Calculations on Cs2ZnZrSe4 (space group #70) with HSE06 yield a calculated band gap of 3.43 eV.
With r2SCAN, we obtain for Y3CuO6 (space group #206) a shear modulus of 55 GPa and a Young's modulus of 146 GPa.